Calculated properties

molybdenum nitride MoN in P63/mmc, N-site O (O_N), x_O = 6.25% | DFT-r2SCAN | lattice constant a: 2.849 Å | lattice constant c: 11.45 Å | average bond length at the dopant site (6 nearest neighbors): 2.232 Å | change in cell volume per atom: 0.320 %
Sb2CrS6 in C2/m, sheet, 1 layer | DFT-HSE06 | magnetization M: 0.23 μB/atom
Y-Cu-In compound YCuIn in P-62m | PET-MAD-S 1.6 (machine-learned potential) | E_f: -0.51 eV per atom
Ga2BAs2Sb(100) surface in Imm2, film thickness 3.9 Å | DFT-PBEsol | calculated minimum direct band gap: 1.508 eV
magnesium lanthanum rhodium silicide MgLaRhSi2 in I-4m2, Si-site Bi (Bi_Si), 1-in-10 replacement | DFT-r2SCAN | electronic DOS in a window of about ±0.4 eV centered on the Fermi energy: 0.414 states/eV per atom
ZrScPSe(11-20) surface in R3m, film thickness 5.5 Å | v2-sregTM | workfunction: 3.70 eV
SiO2 in Cmc21 | DFT-HSE06 | calculated largest eigenvalue gap in the neighborhood of the Fermi level: 7.302 eV | calculated gap between the highest occupied and lowest unoccupied levels: 7.302 eV [experimental value: SiO2 (amorphous, fused silica): band gap 9.0 eV (298 K)]
RhPdBi4 in P4/mmm, (101) surface, 15.4 Å film | PET-MAD-S 1.6 (machine-learned potential) | γ_surf: 0.51 J/m^2
ordered AgGaS0.5Se1.5 in C2 | DD-RSH-CAM | calculated largest eigenvalue gap in the neighborhood of the Fermi level: 2.083 eV | calculated gap between the highest occupied and lowest unoccupied levels: 2.083 eV
cesium rubidium nickel chloride CsRbNiCl5 in Imm2 | SOGGA | hole effective mass m_h* harmonically averaged over directions: 1.778 m0 | Hill-averaged shear modulus G_H: 6.54 GPa | E_Hill: 16.69 GPa | frequency of the highest optical mode at Γ in the computed cell: 364.7 cm-1 | maximum spin magnetic moment on a single atom: 0.639 μB | Voigt-Reuss-Hill Poisson ratio ν_VRH: 0.276
magnesium zinc telluride Mg2ZnTe3 in Cc, (010) facet, film thickness 20.1 Å | rev-vdW-DF2 | calculated electronic band gap: 2.00 eV
copper bismuth oxide Cu2BiO4 in C2/c, Bi-site Pb (Pb_Bi), 1-in-4 replacement | DFT-r2SCAN (remark: doubtful: two programs disagree under PBEsol) | total magnetic moment per cell: 2.398 μB
Sc3Ru2Al in P4/mmm | PBEsol+DMFT | largest paramagnetic-state d-shell local moment at long times: 0.021 μB | largest instantaneous d-shell moment m_inst: 1.434 μB | effective mass enhancement: 1.042
cesium sodium telluride CsNaTe in P4/nmm, (100) facet, film thickness 13.1 Å | DFT-PBEsol | CBM depth below vacuum: 2.05 eV
francium vanadium bromide Fr2VBr6 in Fm-3m | DFT-HSE06 | maximum spin magnetic moment on a single atom: 1.108 μB
BaAg2GeSeTe3 in P1, neutral Ag vacancy (site 1 of 2), 32-atom cell | DFT-PBEsol | calculated gap between the highest occupied and lowest unoccupied levels: 0.000 eV
magnesium phosphide MgP2 in Pna21 | DFT-PBEsol | hole effective mass m_h* harmonically averaged over directions: 0.789 m0 | Hill-averaged shear modulus G_H: 21.46 GPa | E_Hill: 57.14 GPa | Voigt-Reuss-Hill Poisson ratio ν_VRH: 0.331 | aggregate compressional wave velocity V_P: 6.387 km s⁻¹ | shear sound speed (polycrystalline): 3.207 km s⁻¹
Fe-Ga compound Fe7Ga3 in P-1, Ga-site Zn (Zn_Ga) (next to 12 Fe), 1-in-9 replacement | DFT-PBEsol | electronic DOS in a window of about ±0.4 eV centered on the Fermi energy: 0.734 states/eV per atom | spin polarization near E_F: -34.23 % | total magnetic moment per cell: 46.12 μB | maximum spin magnetic moment on a single atom: 2.344 μB
Al2GaBP4 in P3m1, neutral Ga on the P site (Ga_P) (next to 1 B), 32-atom simulation cell, with respect to the elemental phases | DFT-r2SCAN | defect formation enthalpy ΔH_f: 2.42 eV
barium zinc selenide BaZnSe2 in P42/m, Zn-site Sb (Sb_Zn), 1-in-8 replacement | DFT-r2SCAN | total magnetic moment per cell: 1 μB | maximum spin magnetic moment on a single atom: 0.211 μB
cesium chromium selenide Cs4CrSe4 in I-42m | vdW-DF2 | maximum spin magnetic moment on a single atom: 1.893 μB
barium gold germanide BaAu3Ge in I4mm, (100) facet, film thickness 11.9 Å | v2-sregTM | electronic DOS in a window of about ±0.2 eV centered on the Fermi energy: 0.422 states/eV per atom
gold gallium germanide Au5Ga2Ge2 in C2/m, (110) facet, film thickness 10.5 Å | PET-OMAD-S (machine-learned potential) | γ_surf: 0.63 J/m^2
Sr-Rh-Ni-Ga compound SrRhNiGa2 in I-4m2, Rh-site Cu (Cu_Rh), 1-in-5 replacement | DFT-PBEsol | electronic DOS in a window of about ±0.4 eV centered on the Fermi energy: 0.491 states/eV per atom